Cs4GePb3Sb4 [Cm] / DFT-HSE06 / mixing enthalpy with respect to P63mc CsGeSb and P63mc CsPbSb 13.98 meV atom⁻¹